{"formula": "ordered Ge0.5Si2.5N4", "sg": "Pm", "case": "neutral silicon vacancy (site 4 of 5), 28-atom cell", "xc": "r²SCAN", "net spin magnetization integrated over the cell [μ_B]": 4, "maximum atom-resolved spin moment [μ_B]": 0.675}
{"formula": "ordered Cd0.75Zn0.25S", "sg": "P-43m", "case": "neutral zinc vacancy, 32-atom cell", "xc": "GGA-PBEsol", "remark": "doubtful: the moment doesn't fit the electron count, so bands are partly filled on this k-mesh", "net spin magnetization integrated over the cell [μ_B]": 0.652, "maximum atom-resolved spin moment [μ_B]": 0.061}
{"formula": "chalcopyrite CuAlS2", "sg": "I-42d", "case": "Br substituting for S, 1 in 16", "xc": "GGA-PBE", "remark": "doubtful", "net spin magnetization integrated over the cell [μ_B]": 0.093, "maximum atom-resolved spin moment [μ_B]": 0.004}
{"formula": "Sr3P4", "sg": "Cc", "case": "phosphorus-site silicon (8-fold site), 1 in 16", "xc": "GGA-PBE", "net spin magnetization integrated over the cell [μ_B]": 1, "maximum atom-resolved spin moment [μ_B]": 0.360}
{"formula": "ScAlO3", "sg": "R3c", "case": "Zr substituting for Sc, 12.5% Zr", "xc": "r²SCAN", "net spin magnetization integrated over the cell [μ_B]": 0.999, "maximum atom-resolved spin moment [μ_B]": 0.383}
{"formula": "aluminium nitride", "case": "neutral aluminum vacancy in a sheet, 32-atom cell", "xc": "GGA-PBE", "net spin magnetization integrated over the cell [μ_B]": 3}
{"formula": "ScAl3O6", "sg": "R3", "case": "oxygen-site fluorine (site 1 of 2), 1 in 24", "xc": "GGA-PBE", "net spin magnetization integrated over the cell [μ_B]": 0.926, "maximum atom-resolved spin moment [μ_B]": 0.257}
{"formula": "SnSi3O8", "sg": "Cmmm", "case": "N substituting for O (next to 2 Si and 1 Sn), 12.5% N", "xc": "PBE+D3", "net spin magnetization integrated over the cell [μ_B]": 1, "maximum atom-resolved spin moment [μ_B]": 0.856}
{"formula": "manganese(II) selenide", "sg": "R-3m", "case": "neutral manganese vacancy, 28-atom cell", "xc": "DFT-LDA", "remark": "doubtful: the moment doesn't fit the electron count, so bands are partly filled on this k-mesh", "net spin magnetization integrated over the cell [μ_B]": 3.829, "maximum atom-resolved spin moment [μ_B]": 4.159}
{"formula": "ordered Sc0.25Ga0.5Al0.25N", "sg": "P-42m", "case": "nitrogen-site carbon, 6.25% C", "xc": "GGA-PBEsol", "net spin magnetization integrated over the cell [μ_B]": 1, "maximum atom-resolved spin moment [μ_B]": 0.349}
{"formula": "alpha-quartz germanium oxide", "sg": "P3_121", "case": "neutral germanium vacancy, 27-atom cell", "xc": "GGA-PBE", "net spin magnetization integrated over the cell [μ_B]": 4}
{"formula": "Mg2CoO4", "sg": "Fd-3m", "case": "neutral magnesium vacancy, 28-atom cell", "xc": "MS2", "remark": "doubtful", "net spin magnetization integrated over the cell [μ_B]": 2.046, "maximum atom-resolved spin moment [μ_B]": 3.083}